transition state for O diffusion into Al/Co-terminated CoAl(110), oxygen coverage 1.5 nm⁻², connecting the most favorable sites at most 2.15 Å and 2.15–4.3 Å beneath the surface by rev-vdW-DF2 -> largest shift in a host atom's position 0.41 Å, deformation energy E_def of the host lattice 1.35 eV
InGaZnO4 quenched into the amorphous state at 3 K ps⁻¹, O atom (bonded to 2 In, 1 Ga and 1 Zn; 2.36 Å from the defect) at an O vacancy (charge 0; the missing O was bonded to 1 In, 1 Ga and 2 Zn; nearest metals Ga at 1.5 Å, Zn at 1.5 Å, In at 2.2 Å, Zn at 2.5 Å and Zn at 3.6 Å) by LAK on r²SCAN geometries (remark: such values missed their lab check; a learned potential made the glass) -> C_Q(¹⁷O) -1.11 MHz
dried a-SiO2 slab with a free OH coverage of 1.4 nm⁻² and strained Si exposed at the surface, Si atom (bonded to 3 C and N) of intact adsorbed SiMe3(NEt2), adsorption density 0.69 nm⁻² by HSE06 ΔSCF on r²SCAN+rVV10 geometries (remark: not checked against measurements; one small patch, and a learned potential made the glass; the surface is metastable, as it has a lower form) -> core-level Si 2p3/2 binding-energy shift (relative to Si bonded to N and 3 C in gaseous SiMe3(NEt2)) 1.48 eV
Si(100)-(2×1) slab fully Cl-capped at the dimers, one Cl per dimer atom, etch step (*Si)2GeCl2 → the surface without it + GeCl2(g) (GeCl2 leaving; once the site has reacted with 1 Cl2; Ge in place of the reacting Si atom), in-plane supercell area: 1.18 nm2 by transition-state theory on r²SCAN+rVV10 (remark: this method missed its lab check on barriers; includes the strain of a crowded layer) -> log10(k/s⁻¹) for barrier crossing at 25 °C -5.4, log10(k/s⁻¹) for barrier crossing at 250 °C 2.6, log10(k/s⁻¹) for barrier crossing at 600 °C 6.8
antiparallel bilayer of H-MoTe2 in AbA BaB stacking, stacking written from the bottom layer up, anion sites capitalized by rev-vdW-DF2 in Quantum ESPRESSO on VASP's geometries (remark: not checked against measurements) -> electrostatic potential step Δφ across the slab (vacuum above minus below) -0.4 mV
bixbyite indium(III) oxide, N in an interstitial position, most stable configuration of each charge state by DD-r²SCAN (remark: not checked against measurements) -> relaxation volume in charge state +3 with the Fermi level at the valence band maximum 16.4 Å3, relaxation volume (charge state +3, electron reservoir at the CBM) 33.5 Å3, (dE_f/dε_∥)_min over orientations, (001) biaxial strain, tension positive, q = +3, EF = E_VBM -223 meV/%, max. slope of formation energy vs. (001) biaxial tensile strain across orientational variants of the defect, q = +3, EF = VBM -144 meV/%, strain derivative of the defect formation energy for uniaxial stress along [110] (tensile strain positive), charge state +3, EF at the VBM, minimum over defect orientations -77 meV/%, maximum strain derivative of the defect formation energy over orientations, uniaxial tension along [110], charge state +3, Fermi level at the VBM -38 meV/%
OH-terminated m-HfO2(-111) (terminal OH: 2.3 nm⁻², bridging OH: 2.3 nm⁻²), C atom (in C3H7Cl2Si; bonded to 3 H and C) of reacted Si(nPr)Cl3 (split into C3H7Cl2Si (on Hf and O) and Cl (on Hf)), adsorption density 0.76 nm⁻² by PBEsol ΔSCF on r²SCAN+rVV10 geometries (remark: not checked against measurements; other products may be lower) -> core-level C 1s binding-energy shift (relative to C bonded to 3 H and C in gaseous Si(nPr)Cl3) -1.30 eV
Li/Si co-substituted wurtzite GaN with cation-site fractions of 12.5% Li and 25% Si, zero pressure, one Ga30Si12Li6N48 SQS by DFT (PBEsol) (remark: not checked against measurements) -> a-axis length 3.121 Å, c 5.080 Å
amorphous InGaO_x (In/Ga = 1/5), O atom (bonded to 3 Ga; 3.42 Å from the defect) at interstitial H (charge -1; as a hydroxyl; nearest metals Ga at 2.6 Å, Ga at 2.6 Å, In at 2.8 Å, Ga at 3.1 Å and Ga at 3.1 Å) by HSE06 on r²SCAN geometries (remark: such values missed their lab check; a learned potential made the glass; metals trap two of the electrons, and in HSE06 such forms are almost never as stable as charge +1) -> C_Q(¹⁷O) 5.25 MHz
amorphous GaZnO_x (Ga/Zn = 2/1), O atom (neighbours Ga at 1.86 Å (which has 4 O), Zn at 1.99 Å (4 O), Zn at 2.00 Å (4 O), Zn at 2.09 Å (4 O)), pristine structure from quench run 1 by HSE06 ΔSCF on r²SCAN geometries (remark: not checked against measurements; a learned potential made the glass) -> EB(O 1s) − ⟨EB(O 1s, defect-free film)⟩ 0.00 eV
C dangling bond (three Si back bonds) near the interface of SiO2 with the polar faces of 4H-SiC, 0.8 Å into the 4H-SiC from interface 2, the C face, (000-1), of 4H-SiC against SiO2, total charge 0, reaction: C-H + H2O → C-OH + H2 by HSE06 + transition-state theory with a kT/h prefactor (remark: one path at one site in one model; an end point may not be fully relaxed; the reactants have a lower arrangement; not checked against measurements) -> log10(k_forward [s⁻¹]), ZPE included, at 125 °C -63.3, log10(k_forward [s⁻¹]), ZPE included, at 400 °C -31.9
Si0.5Ge0.5(100)-(2×1), with one H on each dimer atom, Cl atom (bonded to Si of the surface) of reacted GeCl4 (split into Cl3Ge (on Ge) and Cl (on Si)), coverage 0.82 per nm² by r²SCAN+rVV10 (remark: one random arrangement of the alloy; other products may be lower) -> interatomic distance of the Cl-Si bond (adsorbate to substrate) 2.07 Å, vertical distance above the highest heavy atom of the adsorbate-free surface 1.7 Å